[rev-vdW-DF2//r²SCAN+rVV10] Co(0001) with an adatom, reaction Co* + 2 HCl(g) + PMe3(g) → CoCl2(PMe3)(g) + H2(g) at the added Co atom (originally bonded to 3 Co), 1.31 nm² cell (remark: not checked against measurements; another spin state is close in energy): net reaction energy per atom removed = -1.04 eV
[ωB97M-V//r²SCAN+rVV10] NiCl2(10-14) surface with one added formula unit of NiCl2, reaction Ni* + 2 Cl* + pyridine(g) → NiCl2(py)(g) (py = pyridine) at the added Ni atom (originally bonded to 4 Cl), in-plane supercell area: 1.44 nm2 (remark: not checked against measurements): net reaction energy per atom removed = 0.03 eV
[ωB97M-V//r²SCAN+rVV10] α-AlF3(01-12) (CN = 5 site), reaction Al* + 3 F* + N2H4(g) → Al vacancy + AlF3(N2H4)(g) at a top Al atom (originally bonded to 5 F), in-plane supercell area: 1.92 nm2 (remark: not checked against measurements): net reaction energy per atom removed = 3.65 eV
[ωB97M-V//r²SCAN+rVV10] MnCl2(10-14), reaction Mn* + 2 Cl* + Hhfac(g) → Mn vacancy + MnCl(hfac)(g) + HCl(g) at a top Mn atom (originally bonded to 5 Cl), 1.58 nm² cell (remark: r2SCAN+rVV10 missed its lab check on which materials etch): net reaction energy per atom removed = 2.85 eV
[RPBE//r²SCAN+rVV10] fluorinated β-Ga2O3(010) with 11.6 F/nm², reaction Ga* + 3 F* + SiCl4(g) → Ga vacancy + GaF2Cl(g) + SiFCl3(g) at a top Ga atom (originally bonded to 3 F and 2 O), in-plane supercell area: 1.37 nm2 (remark: r2SCAN+rVV10 missed its lab check on which materials etch; the surface is metastable, as it has a lower form): net reaction energy per atom removed = 1.35 eV
[rev-vdW-DF2//r²SCAN+rVV10] fluorinated α-Al2O3(0001) with 15.3×10¹⁴ F/cm², reaction Al* + 3 F* + Ga(NMe2)3(g) → Al vacancy + AlF2(NMe2)(g) + GaF(NMe2)2(g) at a top Al atom (originally bonded to 3 O and 3 F), in-plane supercell area: 1.37 nm2 (remark: r2SCAN+rVV10 missed its lab check on which materials etch): net reaction energy per atom removed = 4.16 eV
[rev-vdW-DF2//r²SCAN+rVV10] LaF3 (0001) surface, reaction La* + 3 F* + 3 CH4(g) → La vacancy + La(CH3)3(g) + 3 HF(g) at a top La atom (originally bonded to 9 F), in-plane supercell area: 1.33 nm2 (remark: r2SCAN+rVV10 missed its lab check on which materials etch): net reaction energy per atom removed = 13.77 eV
[rev-vdW-DF2//r²SCAN+rVV10] fluorinated In2O3(111) surface of the bixbyite phase at a F coverage of 3.4 nm⁻², reaction In* + 3 F* + 3 HNMe2(g) → In vacancy + In(NMe2)3(g) + 3 HF(g) at a top In atom (originally bonded to 3 O and 3 F), in-plane supercell area: 1.78 nm2 (remark: r2SCAN+rVV10 missed its lab check on which materials etch): net reaction energy per atom removed = 7.16 eV
[ωB97M-V//r²SCAN+rVV10] fluorinated (10-10)-oriented wurtzite ZnO, fluorine areal density 11.9×10¹⁴ cm⁻², reaction Zn* + 2 F* + Sn(acac)2(g) → Zn vacancy + ZnF(acac)(g) + SnF(acac)(g) at a top Zn atom (originally bonded to 4 F and 1 O), in-plane supercell area: 1.34 nm2 (remark: r2SCAN+rVV10 missed its lab check on which materials etch; the surface is metastable, as it has a lower form): net reaction energy per atom removed = 1.94 eV
[rev-vdW-DF2//r²SCAN+rVV10] GaF3(01-12) (5-fold-coordinated site), reaction Ga* + 3 F* + 2 PMe3(g) → Ga vacancy + GaF3(PMe3)2(g) at a top Ga atom (originally bonded to 5 F), in-plane supercell area: 2.01 nm2 (remark: not checked against measurements): net reaction energy per atom removed = 1.41 eV
[ωB97M-V//r²SCAN+rVV10] HfF4(100) surface with one added formula unit of HfF4, reaction Hf* + 4 F* + 3 HCl(g) → HfFCl3(g) + 3 HF(g) at the added Hf atom (originally bonded to 6 F), in-plane supercell area: 1.52 nm2 (remark: r2SCAN+rVV10 missed its lab check on which materials etch): net reaction energy per atom removed = 2.72 eV
[r²SCAN+rVV10] clean NiO(100), reaction Ni* + 2 HCl(g) + 2 NMe3(g) → Ni vacancy holding 2 H + NiCl2(NMe3)2(g) at a top Ni atom (originally bonded to 5 O), in-plane supercell area: 1.38 nm2 (remark: not checked against measurements): net reaction energy per atom removed = -2.03 eV
[rev-vdW-DF2//r²SCAN+rVV10] amorphous HfO2 film surface carrying 6.7 fluorine atoms per nm², reaction Hf* + 4 F* + 3 HCOOH(g) → Hf vacancy + HfF(HCOO)3(g) + 3 HF(g) at a top Hf atom (originally bonded to 5 F and 1 O), in-plane supercell area: 1.19 nm2 (remark: r2SCAN+rVV10 missed its lab check on which materials etch; one patch of a glass that a learned potential made; the surface is metastable, as it has a lower form): net reaction energy per atom removed = 4.03 eV
[r²SCAN+rVV10] fluorinated anatase TiO2(101), with 10.3 F per nm², reaction Ti* + 4 F* + 2 HCl(g) → Ti vacancy + TiF2Cl2(g) + 2 HF(g) at a top Ti atom (originally bonded to 4 O and 2 F), in-plane supercell area: 1.16 nm2 (remark: this method missed its lab check on which materials etch): net reaction energy per atom removed = 4.05 eV
[HSE06-D3(BJ)//r²SCAN+rVV10] NiF2(110), reaction Ni* + 2 F* + SiCl4(g) → Ni vacancy + NiFCl(g) + SiFCl3(g) at a top Ni atom (originally bonded to 5 F), 1.20 nm² cell (remark: r2SCAN+rVV10 missed its lab check on which materials etch): net reaction energy per atom removed = 4.14 eV
[RPBE//r²SCAN+rVV10] HfF4 (100) surface, reaction Hf* + 4 F* + HCOOH(g) → Hf vacancy + HfF3(HCOO)(g) + HF(g) at a top Hf atom (originally bonded to 6 F), in-plane supercell area: 1.52 nm2 (remark: r2SCAN+rVV10 missed its lab check on which materials etch): net reaction energy per atom removed = 1.21 eV